First-principles data

compound, symmetry, system, functional, distance of the V acceptor transition level from the nearest band edge [eV]
TiSn7O16, Immm, V on Sn's site, "derived from HSE06, and from the study of a defect (r2SCAN, against HSE06's band edges)", 0.44